compound	symmetry	theory	result
monoclinic titanium vanadium indium carbide (Ti4V2In3C3)	C2/c, monoclinic	DFT-r2SCAN	5p orbital population per In atom (occupied states) 2.3; band center ε_5p − EF of occupied In states -3.24 eV; 2p orbital population per C atom (occupied states) 3.3; band center ε_2p − EF of occupied C states -4.01 eV
triclinic C12H15N5O3	P-1, triclinic	r2SCAN+rVV10	2p orbital population per C atom (occupied states) 2.6; centre of gravity of the occupied C 2p states with respect to the top of the valence band -5.43 eV; 1s orbital population per H atom (occupied states) 0.6; centre of gravity of the occupied H 1s states with respect to the top of the valence band -5.55 eV; 2p orbital population per O atom (occupied states) 4.7; centre of gravity of the occupied O 2p states with respect to the top of the valence band -3.09 eV
WO3	P4/nmm	DFT-r2SCAN	5d orbital population per W atom (occupied states) 3.0; centre of gravity of the occupied W 5d states with respect to the top of the valence band -4.73 eV; 2p orbital population per O atom (occupied states) 4.8; centre of gravity of the occupied O 2p states with respect to the top of the valence band -3.04 eV
triclinic C10H6BrN3S	P-1, triclinic	r2SCAN+rVV10	2p orbital population per C atom (occupied states) 2.8; centre of gravity of the occupied C 2p states with respect to the top of the valence band -5.27 eV; 1s orbital population per H atom (occupied states) 0.7; centre of gravity of the occupied H 1s states with respect to the top of the valence band -6.44 eV; 2p orbital population per N atom (occupied states) 3.1; centre of gravity of the occupied N 2p states with respect to the top of the valence band -5.29 eV
orthorhombic Mg2Cu2Al intermetallic	Immm, orthorhombic	DFT-r2SCAN	3d orbital population per Cu atom (occupied states) 9.8; band center ε_3d − EF of occupied Cu states -3.52 eV; 3p orbital population per Al atom (occupied states) 3.3; band center ε_3p − EF of occupied Al states -3.03 eV
Ce8C4O3	C2/m	DFT-r2SCAN	2p orbital population per O atom (occupied states) 4.7; band center ε_2p − EF of occupied O states -4.91 eV
monoclinic silver bismuth fluoride (Ag3BiF7)	Cm, monoclinic	DFT-r2SCAN	4d orbital population per Ag atom (occupied states) 9.7; centre of gravity of the occupied Ag 4d states with respect to the top of the valence band -1.47 eV; 6s orbital population per Bi atom (occupied states) 1.8; centre of gravity of the occupied Bi 6s states with respect to the top of the valence band -8.09 eV; 6p orbital population per Bi atom (occupied states) 1.0; centre of gravity of the occupied Bi 6p states with respect to the top of the valence band -4.80 eV
orthorhombic La5RhGa2 intermetallic	Pbam, orthorhombic	DFT-r2SCAN	4s orbital population per Ga atom (occupied states) 1.2; band center ε_4s − EF of occupied Ga states -5.65 eV; 4p orbital population per Ga atom (occupied states) 2.2; band center ε_4p − EF of occupied Ga states -1.03 eV
La2CuZn4Ge3	P-4m2	DFT-r2SCAN	3d orbital population per Zn atom (occupied states) 9.9; band center ε_3d − EF of occupied Zn states -7.85 eV; 4s orbital population per Ge atom (occupied states) 1.5; band center ε_4s − EF of occupied Ge states -9.10 eV; 4p orbital population per Ge atom (occupied states) 3.6; band center ε_4p − EF of occupied Ge states -3.18 eV
tetragonal CaMn2Si2C	P4/mmm, tetragonal	DFT-r2SCAN	3d orbital population per Mn atom (occupied states) 5.7; band center ε_3d − EF of occupied Mn states -2.99 eV; 3p orbital population per Si atom (occupied states) 3.3; band center ε_3p − EF of occupied Si states -3.46 eV; 2p orbital population per C atom (occupied states) 3.4; band center ε_2p − EF of occupied C states -4.28 eV
tetragonal Ca5Pd3 intermetallic	I4/mcm, tetragonal	DFT-r2SCAN	4d orbital population per Pd atom (occupied states) 9.7; band center ε_4d − EF of occupied Pd states -2.88 eV
Zr2Ti5Ni2Zn	P4/mbm	DFT-r2SCAN	4d orbital population per Zr atom (occupied states) 3.2; band center ε_4d − EF of occupied Zr states -1.47 eV; 3d orbital population per Ti atom (occupied states) 2.9; band center ε_3d − EF of occupied Ti states -1.55 eV; 3d orbital population per Ni atom (occupied states) 8.7; band center ε_3d − EF of occupied Ni states -2.95 eV
triclinic K2CdSb(SH)S3	P-1, triclinic	r2SCAN+rVV10	3p orbital population per K atom (occupied states) 6.0; centre of gravity of the occupied K 3p states with respect to the top of the valence band -12.87 eV; 4d orbital population per Cd atom (occupied states) 10; centre of gravity of the occupied Cd 4d states with respect to the top of the valence band -7.45 eV; 5s orbital population per Sb atom (occupied states) 1.7; centre of gravity of the occupied Sb 5s states with respect to the top of the valence band -8.10 eV
triclinic Mn3OF5	P-1, triclinic	r2SCAN+U	3d orbital population per Mn atom (occupied states) 5.0; band center ε_3d − EF of occupied Mn states -3.42 eV; 2p orbital population per O atom (occupied states) 5.1; band center ε_2p − EF of occupied O states -3.66 eV; 2p orbital population per F atom (occupied states) 5.7; band center ε_2p − EF of occupied F states -5.68 eV
tetragonal lanthanum copper indium silicide (LaCu2InSi)	P4/nmm, tetragonal	DFT-r2SCAN	5s orbital population per In atom (occupied states) 1.1; band center ε_5s − EF of occupied In states -5.68 eV; 5p orbital population per In atom (occupied states) 2.4; band center ε_5p − EF of occupied In states -2.85 eV; 3p orbital population per Si atom (occupied states) 3.3; band center ε_3p − EF of occupied Si states -2.79 eV
orthorhombic CoNi5 intermetallic	Cmmm, orthorhombic	DFT-r2SCAN	3d orbital population per Co atom (occupied states) 7.7; band center ε_3d − EF of occupied Co states -2.93 eV; 3d orbital population per Ni atom (occupied states) 8.8; band center ε_3d − EF of occupied Ni states -2.46 eV
tetragonal MgVPd6 intermetallic	P4/mmm, tetragonal	DFT-r2SCAN	3d orbital population per V atom (occupied states) 3.7; band center ε_3d − EF of occupied V states -2.17 eV; 4d orbital population per Pd atom (occupied states) 9.4; band center ε_4d − EF of occupied Pd states -2.86 eV
hexagonal HoMgIn intermetallic	P-62m, hexagonal	DFT-r2SCAN	5d orbital population per Ho atom (occupied states) 2.1; band center ε_5d − EF of occupied Ho states -1.89 eV; 5s orbital population per In atom (occupied states) 1.3; band center ε_5s − EF of occupied In states -6.07 eV; 5p orbital population per In atom (occupied states) 3.2; band center ε_5p − EF of occupied In states -2.05 eV
La3Co2Sn7	Cmmm	DFT-r2SCAN	5s orbital population per Sn atom (occupied states) 1.4; band center ε_5s − EF of occupied Sn states -7.39 eV; 5p orbital population per Sn atom (occupied states) 2.6; band center ε_5p − EF of occupied Sn states -2.70 eV
hexagonal Zr6AlSn intermetallic	P-6m2, hexagonal	DFT-r2SCAN	5p orbital population per Sn atom (occupied states) 3.0; band center ε_5p − EF of occupied Sn states -3.12 eV
BaBiCuTe3	P21/m	r2SCAN+rVV10	5p orbital population per Ba atom (occupied states) 6.0; centre of gravity of the occupied Ba 5p states with respect to the top of the valence band -13.89 eV; 6s orbital population per Bi atom (occupied states) 2.0; centre of gravity of the occupied Bi 6s states with respect to the top of the valence band -11.22 eV; 6p orbital population per Bi atom (occupied states) 2.5; 3d orbital population per Cu atom (occupied states) 9.9
monoclinic Ag5Se2F	Cm, monoclinic	DFT-r2SCAN	4d orbital population per Ag atom (occupied states) 9.8; band center ε_4d − EF of occupied Ag states -3.98 eV; 4p orbital population per Se atom (occupied states) 4.8; band center ε_4p − EF of occupied Se states -3.01 eV; 2p orbital population per F atom (occupied states) 5.7; band center ε_2p − EF of occupied F states -3.71 eV
beta′-LiNiPO4	-	r2SCAN+U	3d orbital population per Ni atom (occupied states) 8.2; centre of gravity of the occupied Ni 3d states with respect to the top of the valence band -2.67 eV; 3p orbital population per P atom (occupied states) 1.1; centre of gravity of the occupied P 3p states with respect to the top of the valence band -5.70 eV; 2p orbital population per O atom (occupied states) 5.1; centre of gravity of the occupied O 2p states with respect to the top of the valence band -3.45 eV
C22H20N2O18U2	P-1	r2SCAN+rVV10	2p orbital population per N atom (occupied states) 3.4; centre of gravity of the occupied N 2p states with respect to the top of the valence band -6.96 eV; 1s orbital population per H atom (occupied states) 0.6; centre of gravity of the occupied H 1s states with respect to the top of the valence band -5.86 eV; 6d orbital population per U atom (occupied states) 1.7; centre of gravity of the occupied U 6d states with respect to the top of the valence band -3.65 eV
trigonal barium magnesium oxide (BaMgO2)	P3121, trigonal	DFT-r2SCAN	5p orbital population per Ba atom (occupied states) 6.0; centre of gravity of the occupied Ba 5p states with respect to the top of the valence band -10.53 eV; 2p orbital population per O atom (occupied states) 5.5; centre of gravity of the occupied O 2p states with respect to the top of the valence band -0.99 eV
rhombohedral cesium yttrium beryllium chloride (CsYBe2Cl8)	R-3, rhombohedral	r2SCAN+rVV10	5p orbital population per Cs atom (occupied states) 6.0; centre of gravity of the occupied Cs 5p states with respect to the top of the valence band -5.75 eV; 4d orbital population per Y atom (occupied states) 1.5; 3p orbital population per Cl atom (occupied states) 5.4; centre of gravity of the occupied Cl 3p states with respect to the top of the valence band -1.90 eV
tetragonal rubidium manganese chromium chloride (Rb6Mn2CrCl12)	I4/mmm, tetragonal	r2SCAN+U+rVV10	3p orbital population per Cl atom (occupied states) 5.7; band center ε_3p − EF of occupied Cl states -4.57 eV
tetragonal Li2Sc2PdPtAl2	P-4m2, tetragonal	DFT-r2SCAN	3d orbital population per Sc atom (occupied states) 1.8; band center ε_3d − EF of occupied Sc states -1.92 eV; 4d orbital population per Pd atom (occupied states) 9.3; band center ε_4d − EF of occupied Pd states -3.54 eV; 5d orbital population per Pt atom (occupied states) 9.0; band center ε_5d − EF of occupied Pt states -3.73 eV
KTaSi3O9	P-6c2	DFT-r2SCAN	3p orbital population per K atom (occupied states) 6.0; centre of gravity of the occupied K 3p states with respect to the top of the valence band -11.04 eV; 5d orbital population per Ta atom (occupied states) 2.3; centre of gravity of the occupied Ta 5d states with respect to the top of the valence band -3.95 eV; 3p orbital population per Si atom (occupied states) 0.9; centre of gravity of the occupied Si 3p states with respect to the top of the valence band -4.47 eV
SrCu2ZnGa	Imm2	DFT-r2SCAN	3d orbital population per Cu atom (occupied states) 9.8; band center ε_3d − EF of occupied Cu states -2.95 eV; 3d orbital population per Zn atom (occupied states) 10; band center ε_3d − EF of occupied Zn states -7.39 eV; 4s orbital population per Ga atom (occupied states) 1.6; band center ε_4s − EF of occupied Ga states -6.16 eV
orthorhombic Sr2BiSbSe5	Cmc21, orthorhombic	r2SCAN+rVV10	4p orbital population per Se atom (occupied states) 4.9; centre of gravity of the occupied Se 4p states with respect to the top of the valence band -3.23 eV
rhombohedral cobalt scandium titanium oxide (CoSc2TiO6)	R3, rhombohedral	r2SCAN+U	2p orbital population per O atom (occupied states) 5.0; centre of gravity of the occupied O 2p states with respect to the top of the valence band -2.73 eV